Simulation summary

Au(111) + 20.6 F/nm² (adsorbed on the bare surface), reaction 1/2 F2(g) → F(surface), surface area of 0.87 nm² per cell by RPBE//r2SCAN+rVV10 (remark: r2SCAN+rVV10 missed its lab check; a rebuilt layer, which a real surface needn't reach) -> mean energy of reaction for building up this coverage from zero -1.32 eV, mean differential reaction energy over the coverage step from 13.7 per nm² to this coverage -1.36 eV
diamond(100)-(2×1), with one H on each dimer atom, after replacing 7.9 H per nm² by F, reaction H(surface) + 1/2 F2(g) → F(surface) + 1/2 H2(g), surface area of 1.01 nm² per cell by r2SCAN+rVV10 (remark: this method missed its lab check on metals) -> mean energy of reaction for building up this coverage from zero -2.09 eV
hydroxylated α-Al2O3(1-102), with 4.1 terminal OH and 4.1 bridging OH per nm², after adsorbing 3.3 HF per nm², reaction HF(g) → HF(surface, split or whole), surface area of 1.22 nm² per cell by HSE06//r2SCAN+rVV10 (remark: not checked against measurements; the starting surface has a lower form) -> mean energy of reaction for building up this coverage from zero -2.16 eV, mean differential reaction energy over the coverage step from 1.6 per nm² to this coverage -2.03 eV
rearranged form of bare monoclinic ZrO2(001), after replacing 8.4 O per nm² by S, reaction O(surface) + 1/2 S2(g) → S(surface) + 1/2 O2(g), surface area of 1.07 nm² per cell by r2SCAN+rVV10 (remark: not checked against measurements; a rebuilt layer, which a real surface needn't reach) -> mean energy of reaction for building up this coverage from zero 1.84 eV
4H-SiC(0001), with one H on each top Si atom, after replacing 6.1 H per nm² by Br, reaction H(surface) + HBr(g) → Br(surface) + H2(g), 0.98 nm² cell by rev-vdW-DF2//r2SCAN+rVV10 (remark: r2SCAN+rVV10 missed its lab check on metals; on the hexagonally stacked one of this polytype's two terraces) -> mean energy of reaction for building up this coverage from zero -0.71 eV, mean differential reaction energy over the coverage step from 3.1 per nm² to this coverage -0.50 eV
(10-10) surface of GaN, capped with one OH per top-layer Ga and one H per top-layer N, after uptake of 6.1 HCl per nm², reaction HCl(g) → HCl(surface, split or whole), surface area of 0.99 nm² per cell by rev-vdW-DF2//r2SCAN+rVV10 (remark: not checked against measurements; a rebuilt layer, which a real surface needn't reach) -> mean energy of reaction for building up this coverage from zero -1.00 eV, mean differential reaction energy over the coverage step from 4.1 per nm² to this coverage -0.84 eV
previously adsorbate-free (110) face of rutile-structure GeO<sub>2</sub> in which 2 chlorine atoms take the place of each of 0.9 oxygen atoms per nm², reaction O(surface) + 2 HCl(g) → 2 Cl(surface) + H2O(g), surface area of 1.07 nm² per cell by rev-vdW-DF2//r2SCAN+rVV10 (remark: not checked against measurements; sensitive to the slab's thickness) -> mean energy of reaction for building up this coverage from zero -1.08 eV
initially adsorbate-free Si(111)-(2×2) with adatoms and rest atoms, bearing 0.7 adsorbed HCl per nm², reaction HCl(g) → HCl(surface, split or whole), surface area of 1.53 nm² per cell by rev-vdW-DF2//r2SCAN+rVV10 (remark: r2SCAN+rVV10 missed its lab check on metals; a rebuilt layer, which a real surface needn't reach) -> mean energy of reaction for building up this coverage from zero -2.72 eV